formula; symmetry; system; theory; remark; density of states within about 0.4 eV of the Fermi level [states/eV per atom]
thiospinel Ir2CuS4; Fd-3m; -3% biaxial strain in the (001) plane; PBEsol; doubtful; 0.480
Mo2NbTaS8; Pm; -2.4% uniaxial strain along [010]; rev-vdW-DF2; -; 0.508